Calculated properties

The tungsten interstitial (W_i) in β-MoSi2 [No. 180] was studied in DFT-HSE06 (remark: the guest may have taken a host atom's site; this charge state isn't settled), where its nearest-neighbour W–Si distance, charge state -2 equals 2.43 Å.